At the r2SCAN+rVV10 level, silver indium gallium telluride (AgInGa4Te8) [C2, #5] (T = 300 K) shows a lattice thermal conductivity (a) of 2.5 W/(m K), a lattice thermal conductivity (b) of 2.7 W/(m K) and a lattice thermal conductivity (c) of 2.5 W/(m K).

According to r2SCAN, potassium lithium arsenide (KLi2As) [Pmmn, #59] (T = 300 K) has a lattice thermal conductivity (a) of 4.1 W/(m K), a lattice thermal conductivity (b) of 2.2 W/(m K) and a lattice thermal conductivity (c) of 1.4 W/(m K).

At the r2SCAN level, ordered Sr0.5Ca0.5SnO3 [Pmn21, #31] (T = 300 K) shows a lattice thermal conductivity of 4.8 W/(m K), an isotopically pure lattice thermal conductivity of 4.8 W/(m K), a lattice thermal conductivity in 100 nm grains of 3.3 W/(m K), a lattice thermal diffusivity of 1.9 mm²/s, an isochoric heat capacity of 2.58 MJ/(m³ K) and a heat capacity weighted anharmonic linewidth percent of frequency of 2.4.

According to r2SCAN+U, kotoite-type manganese orthoborate (T = 600 K) has a lattice thermal conductivity of 2.4 W/(m K), an isotopically pure lattice thermal conductivity of 2.5 W/(m K), a lattice thermal conductivity in 100 nm grains of 2.1 W/(m K), a lattice thermal diffusivity of 0.69 mm²/s, an isochoric heat capacity of 3.44 MJ/(m³ K) and a heat capacity weighted anharmonic linewidth percent of frequency of 5.9.

According to r2SCAN, gadolinium palladium oxide (Gd2Pd2O5) [P42/m, #84] (T = 600 K) has a lattice thermal conductivity of 3.3 W/(m K), an isotopically pure lattice thermal conductivity of 3.3 W/(m K), a lattice thermal conductivity in 100 nm grains of 2.5 W/(m K), a lattice thermal diffusivity of 1.1 mm²/s, an isochoric heat capacity of 3.04 MJ/(m³ K) and a heat capacity weighted anharmonic linewidth percent of frequency of 3.2.

According to r2SCAN, bismuth copper zirconium sulfide (BiCuZrS4) [Imma, #74] (T = 300 K) has a lattice thermal conductivity (a) of 2.5 W/(m K), a lattice thermal conductivity (b) of 2.1 W/(m K) and a lattice thermal conductivity (c) of 2.4 W/(m K).

At the r2SCAN level, Ruddlesden-Popper SrLa2Al2O7 [I4/mmm] (at 600 K) shows a lattice thermal conductivity of 4.3 W/(m K), an isotopically pure lattice thermal conductivity of 4.3 W/(m K), a lattice thermal conductivity in 100 nm grains of 3.7 W/(m K), a lattice thermal diffusivity of 1.3 mm²/s, an isochoric heat capacity of 3.20 MJ/(m³ K) and a heat capacity weighted anharmonic linewidth percent of frequency of 5.2.

At the r2SCAN level, weberite-type Y3TaO7 [C2221, #20] (T = 300 K) shows a lattice thermal conductivity (a) of 2.2 W/(m K), a lattice thermal conductivity (b) of 2.2 W/(m K) and a lattice thermal conductivity (c) of 3.3 W/(m K).

According to r2SCAN+rVV10, ZnGaAlTeSe3 [P1, #1] (T = 600 K) has a lattice thermal conductivity of 3.6 W/(m K), an isotopically pure lattice thermal conductivity of 3.7 W/(m K), a lattice thermal conductivity in 100 nm grains of 2.3 W/(m K), a lattice thermal diffusivity of 2.3 mm²/s, an isochoric heat capacity of 1.60 MJ/(m³ K) and a heat capacity weighted anharmonic linewidth percent of frequency of 1.9.

At the r2SCAN level, calcium molybdenum oxide (Ca3MoO6) [R-3, #148] (T = 300 K) shows a lattice thermal conductivity (a) of 6.8 W/(m K), a lattice thermal conductivity (b) of 6.8 W/(m K) and a lattice thermal conductivity (c) of 6.0 W/(m K).

According to r2SCAN, Gd2OSeF2 [P63/m, #176] (T = 300 K) has a lattice thermal conductivity of 3.3 W/(m K), an isotopically pure lattice thermal conductivity of 3.4 W/(m K), a lattice thermal conductivity in 100 nm grains of 2.4 W/(m K), a lattice thermal diffusivity of 1.5 mm²/s, an isochoric heat capacity of 2.21 MJ/(m³ K) and a heat capacity weighted anharmonic linewidth percent of frequency of 1.9.

At the r2SCAN+U level, manganese indium chromium oxide (MnInCrO4) [Imma, #74] (T = 300 K) shows a lattice thermal conductivity of 22 W/(m K), an isotopically pure lattice thermal conductivity of 22 W/(m K), a lattice thermal conductivity in 100 nm grains of 8.9 W/(m K), a lattice thermal diffusivity of 8.3 mm²/s, an isochoric heat capacity of 2.68 MJ/(m³ K) and a heat capacity weighted anharmonic linewidth percent of frequency of 0.98.

Measurements on LuVO4 (zircon type, I41/amd) find a thermal conductivity of 9.77 W/(m K) (along c). At the r2SCAN level, scheelite-type LuVO4 [I41/a] (at 300 K) shows a lattice thermal conductivity of 6.1 W/(m K), an isotopically pure lattice thermal conductivity of 6.1 W/(m K), a lattice thermal conductivity in 100 nm grains of 4.3 W/(m K), a lattice thermal diffusivity of 2.3 mm²/s, an isochoric heat capacity of 2.71 MJ/(m³ K) and a heat capacity weighted anharmonic linewidth percent of frequency of 1.8.

According to r2SCAN, RbGaH2 [Pnma] (at 300 K) has a lattice thermal conductivity (a) of 0.79 W/(m K), a lattice thermal conductivity (b) of 2.9 W/(m K) and a lattice thermal conductivity (c) of 1.1 W/(m K).

According to r2SCAN+rVV10, ordered W0.75Mo0.25SeS [P3m1, #156] (T = 600 K) has a lattice thermal conductivity of 31 W/(m K), an isotopically pure lattice thermal conductivity of 33 W/(m K), a lattice thermal conductivity in 100 nm grains of 15 W/(m K), a lattice thermal diffusivity of 15 mm²/s, an isochoric heat capacity of 2.07 MJ/(m³ K) and a heat capacity weighted anharmonic linewidth percent of frequency of 0.46.

According to r2SCAN, yttrium aluminum nitride (YAl3N4) [Cm, #8] (T = 300 K) has a lattice thermal conductivity (a) of 23 W/(m K), a lattice thermal conductivity (b) of 43 W/(m K) and a lattice thermal conductivity (c) of 20 W/(m K).

According to r2SCAN+rVV10, Ba3SbBO3 [P63/mmc, #194] (T = 300 K) has a lattice thermal conductivity of 2.1 W/(m K), an isotopically pure lattice thermal conductivity of 2.1 W/(m K), a lattice thermal conductivity in 100 nm grains of 1.5 W/(m K), a lattice thermal diffusivity of 1.5 mm²/s, an isochoric heat capacity of 1.36 MJ/(m³ K) and a heat capacity weighted anharmonic linewidth percent of frequency of 3.0.

At the r2SCAN+rVV10 level, ZnInAlTe2Se2 [P1, #1] (T = 600 K) shows a lattice thermal conductivity of 2.5 W/(m K), an isotopically pure lattice thermal conductivity of 2.5 W/(m K), a lattice thermal conductivity in 100 nm grains of 1.6 W/(m K), a lattice thermal diffusivity of 1.7 mm²/s, an isochoric heat capacity of 1.43 MJ/(m³ K) and a heat capacity weighted anharmonic linewidth percent of frequency of 2.5.

At the r2SCAN level, hexagonal dysprosium oxide (T = 300 K) shows a lattice thermal conductivity of 5.9 W/(m K), an isotopically pure lattice thermal conductivity of 5.9 W/(m K), a lattice thermal conductivity in 100 nm grains of 4.4 W/(m K), a lattice thermal diffusivity of 2.3 mm²/s, an isochoric heat capacity of 2.51 MJ/(m³ K) and a heat capacity weighted anharmonic linewidth percent of frequency of 3.0.

According to r2SCAN+U, Sr3LaMn2W2O12 [P1] (at 300 K) has a lattice thermal conductivity of 2.7 W/(m K), an isotopically pure lattice thermal conductivity of 2.7 W/(m K), a lattice thermal conductivity in 100 nm grains of 2.0 W/(m K), a lattice thermal diffusivity of 1.0 mm²/s, an isochoric heat capacity of 2.59 MJ/(m³ K) and a heat capacity weighted anharmonic linewidth percent of frequency of 3.4.

According to r2SCAN, clinopyroxene MgGeO3 [C2/c] (at 300 K) has a lattice thermal conductivity of 13 W/(m K), an isotopically pure lattice thermal conductivity of 13 W/(m K), a lattice thermal conductivity in 100 nm grains of 7.4 W/(m K), a lattice thermal diffusivity of 4.7 mm²/s, an isochoric heat capacity of 2.72 MJ/(m³ K) and a heat capacity weighted anharmonic linewidth percent of frequency of 1.1.

According to r2SCAN+U, MnPtGeO6 [P-31c, #163] (T = 300 K) has a lattice thermal conductivity (a) of 16 W/(m K), a lattice thermal conductivity (b) of 16 W/(m K) and a lattice thermal conductivity (c) of 12 W/(m K).

According to r2SCAN+U, magnesium nickel iron oxide (Mg30NiFeO32) [P4/mmm, #123] (T = 600 K) has a lattice thermal conductivity of 15 W/(m K), an isotopically pure lattice thermal conductivity of 15 W/(m K), a lattice thermal conductivity in 100 nm grains of 8.9 W/(m K), a lattice thermal diffusivity of 3.6 mm²/s, an isochoric heat capacity of 4.11 MJ/(m³ K) and a heat capacity weighted anharmonic linewidth percent of frequency of 2.2.

According to r2SCAN+rVV10, ZrTeSe4 [P2/m, #10] (T = 300 K) has a lattice thermal conductivity (a) of 1.1 W/(m K), a lattice thermal conductivity (b) of 4.7 W/(m K) and a lattice thermal conductivity (c) of 4.5 W/(m K).